Computed values

MACE-MPA-0 (machine-learned potential) predicts that Pb2RuSnO6 [P4/mmm] has a lowest q = 0 optical phonon frequency ν_opt (minus sign if imaginary) of -88.16 cm⁻¹.

revPBE predicts that MgBi2TiO6 [R-3] has a lowest q = 0 optical phonon frequency ν_opt (minus sign if imaginary) of -48.85 cm⁻¹.

PBEsol predicts that VCoSi [F-43m] ((001) biaxial strain, ε_∥ = -3%, ε_⊥ = 0) has a lowest q = 0 optical phonon frequency ν_opt (minus sign if imaginary) of 328.8 cm⁻¹.

MACE-MPA-0 (machine-learned potential) predicts that palladium(IV) oxide [I4_1/amd] has a lowest q = 0 optical phonon frequency ν_opt (minus sign if imaginary) of 81.33 cm⁻¹.

PBEsol gives an atomically thin sheet of InAlO3 a lowest q = 0 optical phonon frequency ν_opt (minus sign if imaginary) of -35.93 cm⁻¹.

PET-MAD-S 1.6 (machine-learned potential) predicts that antifluorite Li2Se [Fm-3m] has a lowest q = 0 optical phonon frequency ν_opt (minus sign if imaginary) of 279.6 cm⁻¹.

PBEsol predicts that SnGe2O6 [C2/c] ((001) biaxial strain, ε_∥ = +1%, ε_⊥ = 0) has a lowest q = 0 optical phonon frequency ν_opt (minus sign if imaginary) of 64.58 cm⁻¹.

SevenNet-0 (machine-learned potential) predicts that Nb4CN3 [Cmmm] has a lowest q = 0 optical phonon frequency ν_opt (minus sign if imaginary) of -134.8 cm⁻¹.

MACE-MPA-0+D3(BJ) (machine-learned potential) gives GaAlSeS [P3m1] a lowest q = 0 optical phonon frequency ν_opt (minus sign if imaginary) of 28.90 cm⁻¹.

GFN1-xTB (tight binding) predicts that CuPt-ordered GaAlAs2 [R3m] (uniaxial strain ε = -3% along [0001]) has a lowest q = 0 optical phonon frequency ν_opt (minus sign if imaginary) of 39.28 cm⁻¹.

PBEsol gives ZrTi3O8 [P2] (P = 5 GPa) a lowest q = 0 optical phonon frequency ν_opt (minus sign if imaginary) of 111.7 cm⁻¹.

LDA gives WC-type niobium mononitride ((0001) in-plane biaxial strain of +1.5%) a lowest q = 0 optical phonon frequency ν_opt (minus sign if imaginary) of 522.3 cm⁻¹.

rigid-ion Morse (force field) predicts that SnSi3O8 [C2] has a lowest q = 0 optical phonon frequency ν_opt (minus sign if imaginary) of 87.38 cm⁻¹.

PBEsol predicts that hexagonal InGaO3 [P6_3/mmc] (under uniaxial strain of +1.5% in the [0001] direction, other dimensions fixed) has a lowest q = 0 optical phonon frequency ν_opt (minus sign if imaginary) of 80.82 cm⁻¹, an average high-frequency dielectric constant of 4.625 and a direction-averaged n(0) of 2.151.

PBEsol predicts that an atomically thin sheet of nickel(IV) oxide (strained +3% along both in-plane axes) has a lowest q = 0 optical phonon frequency ν_opt (minus sign if imaginary) of 480.8 cm⁻¹.

PET-OMat-S (machine-learned potential) gives FeCo2PtB4 [Pm] a lowest q = 0 optical phonon frequency ν_opt (minus sign if imaginary) of 122.0 cm⁻¹.